First-principles data

We ran r²SCAN-D4//ωB97X-D3(BJ) on the reactant complex (RC) of NiCl2 + HN(CH3)2 → Ni(N(CH3)2)Cl + HCl, a gas-phase protolysis (spin triplet) (remark: not checked against measurements) and found that its ΔH_298 with respect to the isolated reactants is -143.9 kJ mol⁻¹. When an intermediate of the gas-phase ligand exchange MoO2I2 + Al(N(CH3)2)3 → MoO2(N(CH3)2)I + Al(N(CH3)2)2I (singlet, with both the old and the new bonds) is calculated with PBE0-D3(BJ)//ωB97X-D3(BJ) (remark: not checked against measurements), the ΔH_298 with respect to the isolated reactants is -117.2 kJ mol⁻¹. When an intermediate in the gas-phase ligand-exchange reaction TaHCl4 + BH3 → TaH2Cl3 + BH2Cl (spin multiplicity 1, containing both the breaking and the forming bonds) is calculated with ωB97M-V//ωB97X-D3(BJ) (remark: not checked against measurements), the ΔH_298 with respect to the isolated reactants is -78.6 kJ mol⁻¹. When the product complex of the gas-phase abstraction Sc(N(CH3)2)3 + O → Sc(CH3NCH2)(N(CH3)2)2 + OH (spin triplet) is calculated with PW6B95-D3(BJ)//ωB97X-D3(BJ) (remark: not checked against measurements), the ΔH_298 with respect to the isolated reactants is -395.0 kJ mol⁻¹. We ran PBE0-D3(BJ)//ωB97X-D3(BJ) on the precursor complex for the gas-phase MoOCl4 + GeH2 → MoO(GeH2Cl)Cl3 insertion (S = 0) (remark: not checked against measurements) and found that its ΔH_298 with respect to the isolated reactants is -92.2 kJ mol⁻¹. We ran r²SCAN-D4//ωB97X-D3(BJ) on the complex between the products RuH2(CO)3 and HCl of the gas-phase RuHCl(CO)3 + H2 protolysis (S = 0) (remark: not checked against measurements) and found that its ΔH_298 with respect to the isolated reactants is 34.0 kJ mol⁻¹. When the product complex of the gas-phase ligand exchange MoO2F2 + TiCl4 → MoO2ClF + TiCl3F (singlet) is calculated with PBE0-D3(BJ)//ωB97X-D3(BJ) (remark: not checked against measurements), the ΔH_298 with respect to the isolated reactants is -30.9 kJ mol⁻¹. We ran PW6B95-D3(BJ)//ωB97X-D3(BJ) on the reactant complex of the gas-phase abstraction Sc(Me-amd)3 + H → Sc(CH3NC(CH3)NCH2)(Me-amd)2 + H2 (doublet; Me-amd: N,N'-dimethylacetamidinate) (remark: not checked against measurements) and found that its ΔH_298 with respect to the isolated reactants is -3.9 kJ mol⁻¹. We ran ωB97M-V//ωB97X-D3(BJ) on the product complex of the gas-phase silylation Cu(hfac)(cod) + SiH4 → Cu(SiH3)(cod) + Hhfac (singlet; Hhfac: hexafluoroacetylacetone (enol), cod: 1,5-cyclooctadiene, hfac: hexafluoroacetylacetonate) (remark: not checked against measurements) and found that its ΔH_298 with respect to the isolated reactants is 98.0 kJ mol⁻¹. When the product complex of the gas-phase ligand exchange AlF3 + Ga(CH3)3 → Al(CH3)F2 + Ga(CH3)2F (singlet) is calculated with r²SCAN-D4//ωB97X-D3(BJ) (remark: not checked against measurements), the ΔH_298 with respect to the isolated reactants is -168.6 kJ mol⁻¹. When the reactant-side complex along the gas-phase abstraction path from Nb(CH3)3Cl2 + SiCl3 to Nb(CH3)3Cl + SiCl4 (total electron spin 1/2) is calculated with PW6B95-D3(BJ)//ωB97X-D3(BJ) (remark: not checked against measurements), the ΔH_298 with respect to the isolated reactants is -17.6 kJ mol⁻¹. When the product complex of the gas-phase ligand exchange WH2F4 + AlH3 → WH3F3 + AlH2F (singlet) is calculated with PBE0-D3(BJ)//ωB97X-D3(BJ) (remark: not checked against measurements), the ΔH_298 with respect to the isolated reactants is -257.7 kJ mol⁻¹. We ran r²SCAN-D4//ωB97X-D3(BJ) on an intermediate of the gas-phase protolysis Co(EtCp)2 + HCl → Co(EtCp)Cl + EtCpH (doublet, whose only reacting bonds are the old Co-C and the new H-C; EtCpH: 1-ethylcyclopentadiene) (remark: not checked against measurements) and found that its ΔH_298 with respect to the isolated reactants is 44.6 kJ mol⁻¹. We ran PW6B95-D3(BJ)//ωB97X-D3(BJ) on the reactant adduct of the vapor-phase abstraction step AlH(CH3)2 + O → AlH(CH2)(CH3) + OH (spin triplet) (remark: not checked against measurements) and found that its ΔH_298 with respect to the isolated reactants is -164.5 kJ mol⁻¹. When the gas-phase WBr5···Al(C2H5)3 adduct formed prior to ligand exchange to W(C2H5)Br4 and Al(C2H5)2Br (total electron spin 1/2) is calculated with ωB97M-V//ωB97X-D3(BJ) (remark: not checked against measurements; strong spin-orbit coupling is left out), the ΔH_298 with respect to the isolated reactants is -41.7 kJ mol⁻¹. When the reactant complex of the gas-phase oxidative addition Ir(C2H4)Cp + N2H4 → Ir(C2H4)(NH2)2Cp (singlet) is calculated with PBE0-D3(BJ)//ωB97X-D3(BJ) (remark: not checked against measurements), the ΔH_298 with respect to the isolated reactants is -136.8 kJ mol⁻¹. We ran ωB97M-V//ωB97X-D3(BJ) on an intermediate of the gas-phase ligand exchange MoCp2Cl2 + SiH3N(CH3)2 → Mo(N(CH3)2)Cp2Cl + SiH3Cl (singlet, whose only reacting bonds are the old Si-N and the new Mo-N) (remark: not checked against measurements) and found that its ΔH_298 with respect to the isolated reactants is 62.1 kJ mol⁻¹. When the gas-phase WH3F3···BH3 adduct formed prior to ligand exchange to WH4F2 and BH2F (S = 0) is calculated with PW6B95-D3(BJ)//ωB97X-D3(BJ) (remark: not checked against measurements), the ΔH_298 with respect to the isolated reactants is -104.7 kJ mol⁻¹. When the product complex of the gas-phase abstraction Ti(N(CH3)2)3Cp + OH → Ti(CH3NCH2)(N(CH3)2)2Cp + H2O (total electron spin 1/2) is calculated with ωB97M-V//ωB97X-D3(BJ) (remark: not checked against measurements), the ΔH_298 with respect to the isolated reactants is -207.4 kJ mol⁻¹. We ran ωB97M-V//ωB97X-D3(BJ) on the Al(C2H5)3·CH3C(O)OH adduct preceding gas-phase protolysis to Al(CH3C(O)O)(C2H5)2 and C2H6 (S = 0) (remark: not checked against measurements) and found that its ΔH_298 with respect to the isolated reactants is -92.9 kJ mol⁻¹. We ran r²SCAN-D4//ωB97X-D3(BJ) on the reactant complex (RC) of the protolysis Hf(CH3O)3F(g) + CH3OH(g) → Hf(CH3O)4(g) + HF(g) (S = 0) (remark: not checked against measurements) and found that its ΔH_298 with respect to the isolated reactants is -59.6 kJ mol⁻¹. We ran PBE0-D3(BJ)//ωB97X-D3(BJ) on the reactant complex (RC) of the protolysis GeH2(OH)2(g) + H2O(g) → GeH(OH)3(g) + H2(g) (S = 0) (remark: not checked against measurements) and found that its ΔH_298 with respect to the isolated reactants is -28.8 kJ mol⁻¹. We ran PW6B95-D3(BJ)//ωB97X-D3(BJ) on the reactant complex of the gas-phase oxidative addition NiCl2 + SiH2Cl2 → Ni(SiH2Cl)Cl3 (triplet) (remark: not checked against measurements) and found that its ΔH_298 with respect to the isolated reactants is -39.7 kJ mol⁻¹. When the reactant complex of the gas-phase protolysis V(N(CH3)2)4 + CH3OH → V(N(CH3)2)3(CH3O) + HN(CH3)2 (doublet) is calculated with r²SCAN-D4//ωB97X-D3(BJ) (remark: not checked against measurements), the ΔH_298 with respect to the isolated reactants is -26.9 kJ mol⁻¹.